Calculated properties

r²SCAN predicts that Ag4GaMg3 [R-3m] has a G of 27.6 GPa, a Young modulus of 74.0 GPa, a Poisson's ratio ν of 0.34, a calculated density of 6.82 g/cm^3, a modulus of hydrostatic compression of 76.9 GPa and an AU of 4.4.
r²SCAN predicts that HfTa3Ga2 [Fmm2] has a G of 121 GPa, a Young modulus of 297 GPa, a Poisson's ratio ν of 0.23, a calculated density of 13.8 g/cm^3, a modulus of hydrostatic compression of 183 GPa and an AU of 0.18.
r²SCAN gives L12 Co3Ta a G of 90.6 GPa, a Young modulus of 243 GPa, a Poisson's ratio ν of 0.34, a calculated density of 12.5 g/cm^3, a modulus of hydrostatic compression of 251 GPa and an AU of 4.3. Experimentally, it has a density of 12.25 g/cm³ (α, Cu3Au type, X-ray density, metastable phase, X-ray diffraction).
r²SCAN+rVV10 predicts that AlAuTe [C2/m] has a G of 19.2 GPa, a Young modulus of 48.1 GPa, a Poisson's ratio ν of 0.25, a calculated density of 8.00 g/cm^3, a modulus of hydrostatic compression of 18.2 GPa and an AU of 10.